In2SbAs in No. 115, (112) surface
functional: r2SCAN+rVV10
surface energy σ: 0.58 J m-2

cadmium hydroxychloride in No. 164
functional: r2SCAN, of the electrons alone, at long wavelengths
birefringence Δn: 0.147
index of refraction (n): 1.818

Ti3Zr in No. 191
functional: DFT-r2SCAN
ΔEf: 0.03 eV/atom

AlGaO2 in No. 46, (112) surface
functional: DFT-r2SCAN
surface energy σ: 0.71 J m-2

rocksalt niobium carbide
functional: linear response in r2SCAN
λ: 1.00
measured: electron–phonon coupling constant 0.72

MgBi2O4 in No. 12
functional: HSE06, with r2SCAN's spin-orbit correction
theoretical photodiode band gap: 3.15 eV

Ir2NiTi in No. 65
functional: DFT-r2SCAN
average volume per atom: 13.4 Å³/atom

SnLa2Se in No. 141
functional: Boltzmann equation in the hybrid HSE06
remark: without scattering by electrons; metallic, and in good metals electrons carry most of the heat; the lattice part leaves out scattering by electrons, so may be too high
anisotropy factor κ_lat(max)/κ_lat(min) at T = 300 K from the BTE with the HSE06 hybrid functional: 1.31
lattice contribution to the thermal conductivity at 300 K, minimized over direction (Boltzmann equation, HSE06 hybrid functional): 8.16 W m⁻¹ K⁻¹
κl,avg (HSE06, T = 300 K): 9.85 W m⁻¹ K⁻¹

NaInSi2O6 in C2/c
functional: DFT-HSE06
theoretical bandgap energy: 5.66 eV

MgLi3Ge in No. 160
functional: r2SCAN+rVV10
average volume per atom: 16.8 Å³/atom

VSnO4 in No. 65, temperature: 300
functional: Boltzmann equation in PET-OMat, on a structure that the potential relaxed and DFT didn't
remark: without scattering by spins
lattice thermal conductivity along the b axis at 300 K from the Boltzmann transport equation with a machine-learning potential: 17.84 W m⁻¹ K⁻¹
lattice thermal conductivity along the c axis at 300 K (BTE, MLIP): 25.12 W m⁻¹ K⁻¹

aluminum monoselenide in No. 194
functional: DFT-r2SCAN
net magnetization: 0.00 μB/atom